First-principles data

Task: estimate the PBEsol result for ZrTi3N4 [R-3m] (+1.6% biaxial strain in the (0001) plane, other dimensions held).
Answer: density of states within about 0.2 eV of the Fermi energy 0.409 states/eV per atom, total energy per atom referenced to zero strain 9.775 meV atom⁻¹ and average in-plane stress (σxx + σyy)/2 (tensile > 0) 9.802 GPa